Calculated properties

| crystal | case | functional | remark | shift of the lowest VBM sublevel (doped − undoped) [eV] | lowest-sublevel spectral weight of the split valence band edge E_v [%] | ΔE on doping of the 2nd-lowest split VBM level [eV] | spectral weight w of the second-lowest-lying state split from the VB edge [%] |
|---|---|---|---|---|---|---|---|
| anatase TiO2 (I41/amd) with Ge at 6.25% of the Ti positions and a dopant density of 1.8 × 10²¹ /cm³ | non-SOC calculation, ordered array of neutral impurities, host at its undoped r2SCAN lattice constants | HSE06 on r2SCAN geometries | not checked against measurements | -0.071 | 29 | 0.051 | 70 |
| Ge (Fd-3m) substitutionally doped with 1.4×10²¹ cm⁻³ Cd (3.12 at.%) | periodic dopants in charge state q = 0, undoped lattice parameters from r2SCAN, w/o SOC, CB edge taken as E_c(L) | LAK on r2SCAN geometries | not checked against measurements | -0.801 | 20 | 0.467 | 77 |